Computed values

Q: What does r²SCAN give for TiNbZn (C2/m, No. 12)?
A: The electrons per atom (filled shells, Ti 3d) is 3.0, the band centre from the Fermi level (filled shells, Ti 3d) is -1.35 eV, the electrons per atom (filled shells, Nb 4d) is 4.5, the band centre from the Fermi level (filled shells, Nb 4d) is -1.85 eV, the electrons per atom (filled shells, Zn 3d) is 9.9 and the band centre from the Fermi level (filled shells, Zn 3d) is -7.29 eV.